DFT results

[r2SCAN+U] Sr2CoP2O8 (P2_1/c): Bader partial charge averaged over Sr sites = 1.69 e, Bader partial charge averaged over Co sites = 1.46 e, Bader partial charge averaged over P sites = 3.86 e, Bader partial charge averaged over O sites = -1.57 e
[r2SCAN] PdPtBi2 (P-3m1): Bader partial charge averaged over Pd sites = -0.36 e, Bader partial charge averaged over Pt sites = -0.78 e, Bader partial charge averaged over Bi sites = 0.57 e
[r2SCAN] intermetallic Hf2RuPd (Fm-3m): Bader partial charge averaged over Hf sites = 1.57 e, Bader partial charge averaged over Ru sites = -1.79 e, Bader partial charge averaged over Pd sites = -1.35 e
[r2SCAN] Ga2FeSeS3 (P1): Bader partial charge averaged over Fe sites = 1.06 e, Bader partial charge averaged over Ga sites = 1.25 e, Bader partial charge averaged over Se sites = -0.76 e, Bader partial charge averaged over S sites = -0.93 e
[r2SCAN] intermetallic Hf3Tc2In (P4/mmm): Bader partial charge averaged over Hf sites = 1.32 e, Bader partial charge averaged over Tc sites = -1.53 e, Bader partial charge averaged over In sites = -0.89 e
[r2SCAN+rVV10] Mg2GeTe4 (Pnma): Bader partial charge averaged over Mg sites = 1.63 e, Bader partial charge averaged over Ge sites = 0.48 e, Bader partial charge averaged over Te sites = -0.94 e
[r2SCAN] MgNi7As2 (magnesium nickel arsenide) (I4/mmm): Bader partial charge averaged over Mg sites = 1.59 e, Bader partial charge averaged over Ni sites = -0.16 e, Bader partial charge averaged over As sites = -0.24 e
[r2SCAN+rVV10] MnHf3Se8 (R-3m): Bader partial charge averaged over Mn sites = 1.18 e, Bader partial charge averaged over Hf sites = 2.08 e, Bader partial charge averaged over Se sites = -0.93 e
[r2SCAN] intermetallic Hf2In4Ga (P4/mbm): Bader partial charge averaged over Hf sites = 1.05 e, Bader partial charge averaged over In sites = -0.36 e, Bader partial charge averaged over Ga sites = -0.64 e
[r2SCAN] TiPd3Al (Cmcm): Bader partial charge averaged over Ti sites = 1.55 e, Bader partial charge averaged over Pd sites = -1.09 e, Bader partial charge averaged over Al sites = 1.71 e
[r2SCAN] Lu5Ir4Si10 (lutetium iridium silicide) (P4/mbm): Bader partial charge averaged over Lu sites = 1.68 e, Bader partial charge averaged over Ir sites = -2.25 e, Bader partial charge averaged over Si sites = 0.06 e
[r2SCAN+rVV10] Ag2ZrFr2Po4 (C222): Bader partial charge averaged over Fr sites = 0.75 e, Bader partial charge averaged over Zr sites = 1.59 e, Bader partial charge averaged over Ag sites = -0.04 e, Bader partial charge averaged over Po sites = -0.75 e